Within DFT (PBEsol), a neutral vanadium-on-magnesium antisite defect in NaMgVO$_{4}$ (Cmcm) (periodic cell with 28 atoms) is found to have a mean outward shift of the defect site's first shell of neighbours of -0.075 Å and a largest shift of a host atom of 0.084 Å. Within DFT (PBEsol), a neutral tin-on-hafnium antisite defect (SnHf) in HfSnO$_{4}$ (Cmmm) (biaxial ε$_{∥}$ = -0.75% on (001) ≡ {001}_tet, 24 atoms/cell) is found to have a mean outward shift of the defect site's first shell of neighbours of 0.004 Å and a largest shift of a host atom of 0.011 Å. Within DFT (PBE), a neutral lithium-site vacancy (VLi) in LiIrAl$_{2}$ (Fm$\bar{3}$m) (periodic cell with 32 atoms) is found to have a mean outward shift of the defect site's first shell of neighbours of -0.099 Å and a largest shift of a host atom of 0.099 Å. A neutral tellurium-site vacancy (VTe) in AgTlTe (Pnma) (periodic cell with 24 atoms) was studied in r2SCAN meta-GGA (remark: doubtful), where its mean outward shift of the defect site's first shell of neighbours equals -0.858 Å and its largest shift of a host atom equals 2.713 Å. A neutral Mg vacancy in post-perovskite MgGeO3 (Cmcm) (30-atom cell) was studied in DFT (PBEsol), where its mean outward shift of the defect site's first shell of neighbours equals 0.058 Å and its largest shift of a host atom equals 0.182 Å. Within DFT (PBEsol), a neutral scandium-site vacancy (VSc) in ScGaO$_{3}$ (R3c) (periodic cell with 40 atoms) is found to have a mean outward shift of the defect site's first shell of neighbours of 0.175 Å and a largest shift of a host atom of 0.291 Å. Within DFT (PBEsol), a neutral copper-site vacancy (VCu) in Al$_{2}$Cu (Cmcm) (periodic cell with 36 atoms) is found to have a mean outward shift of the defect site's first shell of neighbours of -0.002 Å and a largest shift of a host atom of 0.056 Å. A neutral gallium-site vacancy (VGa) (site 2 of 2) in InGaN$_{2}$ (P3m1) (periodic cell with 32 atoms) was studied in DFT (PBEsol), where its mean outward shift of the defect site's first shell of neighbours equals 0.244 Å and its largest shift of a host atom equals 0.260 Å. Within r2SCAN meta-GGA, a neutral scandium-on-yttrium antisite defect (ScY) (7-fold site) in Sc$_{4}$Y$_{2}$O$_{9}$ (R3) (periodic cell with 60 atoms) is found to have a mean outward shift of the defect site's first shell of neighbours of -0.105 Å and a largest shift of a host atom of 0.149 Å. A neutral Li-on-Mg antisite in LiMgN (Pnma) (24-atom cell) was studied in DFT (PBEsol), where its mean outward shift of the defect site's first shell of neighbours equals 0.037 Å and its largest shift of a host atom equals 0.158 Å. A neutral phosphorus-site vacancy (VP) (site 2 of 4) in In$_{3}$GaP$_{4}$ (P1) (periodic cell with 32 atoms) was studied in DFT (PBEsol), where its mean outward shift of the defect site's first shell of neighbours equals -0.320 Å and its largest shift of a host atom equals 0.423 Å. A neutral antimony-site vacancy (VSb) in SnSb$_{2}$S$_{2}$Te$_{2}$ (R$\bar{3}$m) (periodic cell with 28 atoms) was studied in r2SCAN meta-GGA, where its mean outward shift of the defect site's first shell of neighbours equals -0.265 Å and its largest shift of a host atom equals 0.505 Å. A neutral Si vacancy (site 2 of 3) in Si3Ge3N8 (Pm) (28-atom cell) was studied in DFT (PBE), where its mean outward shift of the defect site's first shell of neighbours equals 0.077 Å and its largest shift of a host atom equals 0.198 Å. A neutral silicon-site vacancy (VSi) (site 4 of 5) in Ge$_{3}$Si$_{5}$ (P3m1) (periodic cell with 32 atoms) was studied in DFT (PBEsol), where its mean outward shift of the defect site's first shell of neighbours equals 0.386 Å and its largest shift of a host atom equals 0.691 Å. Within PBE+D3(BJ), a neutral sulfur-on-selenium antisite defect (SSe) in Ga$_{4}$SeS$_{3}$ (P3m1) (periodic cell with 32 atoms) is found to have a mean outward shift of the defect site's first shell of neighbours of -0.027 Å and a largest shift of a host atom of 0.027 Å. A neutral F vacancy (next to 1 H) in KH3F4 (R-3c) (32-atom cell) was studied in DFT (PBE), where its mean outward shift of the defect site's first shell of neighbours equals -0.769 Å and its largest shift of a host atom equals 0.769 Å. Within r2SCAN meta-GGA, a neutral cadmium-site vacancy (VCd) (site 2 of 2) in Cd$_{2}$HgZn$_{2}$S$_{5}$ (R3m) (periodic cell with 30 atoms) is found to have a mean outward shift of the defect site's first shell of neighbours of -0.150 Å and a largest shift of a host atom of 0.204 Å. Within r2SCAN meta-GGA, a neutral N vacancy (site 2 of 3) in TaNb4N5 (P-6m2) (40-atom cell) is found to have a mean outward shift of the defect site's first shell of neighbours of 0.015 Å and a largest shift of a host atom of 0.025 Å. Within r2SCAN meta-GGA, a neutral nitrogen-site vacancy (VN) (site 5 of 7) in Hf$_{5}$ZrTiN$_{7}$ (Cm) (periodic cell with 42 atoms) is found to have a mean outward shift of the defect site's first shell of neighbours of 0.023 Å and a largest shift of a host atom of 0.035 Å. A neutral aluminum-on-iron antisite defect (AlFe) in CsCl-type FeAl (periodic cell with 32 atoms) was studied in DFT (PBE), where its mean outward shift of the defect site's first shell of neighbours equals 0.111 Å and its largest shift of a host atom equals 0.111 Å. A neutral lithium-on-silicon antisite defect (LiSi) in LiSiNO (Pca2$_{1}$) (periodic cell with 32 atoms) was studied in DFT (PBE), where its mean outward shift of the defect site's first shell of neighbours equals 0.185 Å and its largest shift of a host atom equals 0.322 Å. Within r2SCAN+D3(BJ), a neutral sulfur-on-tellurium antisite defect (STe) in WMoS$_{3}$Te (P3m1) (periodic cell with 24 atoms) is found to have a mean outward shift of the defect site's first shell of neighbours of -0.042 Å and a largest shift of a host atom of 0.044 Å. A neutral sulfur-site vacancy (VS) (site 1 of 3) in Cd$_{6}$S$_{3}$SeTe$_{2}$ (P3m1) (periodic cell with 36 atoms) was studied in DFT (PBE), where its mean outward shift of the defect site's first shell of neighbours equals 0.059 Å and its largest shift of a host atom equals 0.857 Å. A neutral magnesium-site vacancy (VMg) (site 1 of 2) in Mg$_{2}$Zn$_{3}$O$_{5}$ (R3m) (periodic cell with 30 atoms) was studied in DFT (PBE), where its mean outward shift of the defect site's first shell of neighbours equals 0.295 Å and its largest shift of a host atom equals 0.325 Å. A neutral sulfur-on-germanium antisite defect (SGe) (site 3 of 3) in Ge$_{3}$STe$_{2}$ (Cm) (periodic cell with 24 atoms) was studied in DFT (PBEsol), where its mean outward shift of the defect site's first shell of neighbours equals 0.053 Å and its largest shift of a host atom equals 0.229 Å. A neutral phosphorus-on-aluminum antisite defect (PAl) in InGa$_{3}$Al$_{2}$P$_{6}$ (P$\bar{4}$m2) (periodic cell with 24 atoms) was studied in DFT (PBEsol), where its mean outward shift of the defect site's first shell of neighbours equals -0.001 Å and its largest shift of a host atom equals 0.036 Å. A neutral iodine-on-tin antisite defect (ISn) in Cs$_{2}$SnBrI$_{5}$ (I4mm) (periodic cell with 36 atoms) was studied in r2SCAN meta-GGA, where its mean outward shift of the defect site's first shell of neighbours equals 0.151 Å and its largest shift of a host atom equals 0.203 Å. A neutral hafnium-site vacancy (VHf) in ZrHfN$_{2}$ (P4/mmm) (periodic cell with 32 atoms) was studied in DFT (PBEsol), where its mean outward shift of the defect site's first shell of neighbours equals 0.072 Å and its largest shift of a host atom equals 0.080 Å. A neutral copper-on-chromium antisite defect (CuCr) in CuCrHfSe$_{4}$ (P2/m) (periodic cell with 28 atoms) was studied in DFT (PBEsol), where its mean outward shift of the defect site's first shell of neighbours equals 0.034 Å and its largest shift of a host atom equals 0.268 Å. A neutral selenium-site vacancy (VSe) (site 2 of 2) in Ge$_{2}$SSe$_{3}$ (C2) (periodic cell with 48 atoms) was studied in r2SCAN meta-GGA, where its mean outward shift of the defect site's first shell of neighbours equals -0.365 Å and its largest shift of a host atom equals 0.594 Å. Within DFT (PBEsol), a neutral niobium-on-tantalum antisite defect (NbTa) in Ag$_{2}$TaNbO$_{6}$ (R$\bar{3}$) (periodic cell with 40 atoms) is found to have a mean outward shift of the defect site's first shell of neighbours of -0.002 Å and a largest shift of a host atom of 0.006 Å. A neutral silicon-on-phosphorus antisite defect (SiP) in pyrite-type SiP$_{2}$ (Pa$\bar{3}$) (periodic cell with 24 atoms) was studied in DFT (PBEsol), where its mean outward shift of the defect site's first shell of neighbours equals 0.008 Å and its largest shift of a host atom equals 0.025 Å.